Simulation summary

[PBE] potassium fluoride(001) slab (Fm-3m, cubic), film 16.0 angstroms in thickness: calculated band gap E_g = 5.54 eV; vs experiment: bulk KF (rock-salt, Fm-3m): band gap = 11.0 eV (approximate)